Computed values

compound	symmetry	method	result
CuInZrS3	P21/m	r²SCAN	average on-site IFC (Cu) 74 N/m; average on-site IFC (In) 16 N/m; average on-site IFC (Zr) 162 N/m; average on-site IFC (S) 113 N/m
gamma-tellurium(IV) oxide	-	r²SCAN	average on-site IFC (Te) 409 N/m; average on-site IFC (O) 206 N/m
LBO (LBO)	-	r²SCAN	average on-site IFC (Li) 55 N/m; average on-site IFC (B) 627 N/m; average on-site IFC (O) 454 N/m
FeTa2O6	P42/mnm	r²SCAN+U	average on-site IFC (Fe) 136 N/m; average on-site IFC (Ta) 449 N/m; average on-site IFC (O) 225 N/m
Zn2CoO4	P4122	r²SCAN+U	average on-site IFC (Zn) 162 N/m; average on-site IFC (Co) 498 N/m; average on-site IFC (O) 221 N/m
Ho3PrS6	P21/m	r²SCAN	average on-site IFC (Pr) 119 N/m; average on-site IFC (Ho) 138 N/m; average on-site IFC (S) 111 N/m
CuAl5Te8	C2	r²SCAN+rVV10	average on-site IFC (Cu) 65 N/m; average on-site IFC (Al) 133 N/m; average on-site IFC (Te) 115 N/m
LiNaSe	Pnma	r²SCAN	average on-site IFC (Na) 34 N/m; average on-site IFC (Li) 43 N/m; average on-site IFC (Se) 72 N/m
Ba2AlRuO6	Fm-3m	r²SCAN	average on-site IFC (Ba) 157 N/m; average on-site IFC (Al) 171 N/m; average on-site IFC (Ru) 510 N/m; average on-site IFC (O) 170 N/m
ZnNaP	P4/nmm	r²SCAN	average on-site IFC (Na) 34 N/m; average on-site IFC (Zn) 81 N/m; average on-site IFC (P) 113 N/m
Tl2Pt2O7	Fd-3m	r²SCAN	average on-site IFC (Tl) 179 N/m; average on-site IFC (Pt) 680 N/m; average on-site IFC (O) 240 N/m
LaLiS2	P21/c	r²SCAN	average on-site IFC (Li) 49 N/m; average on-site IFC (La) 119 N/m; average on-site IFC (S) 91 N/m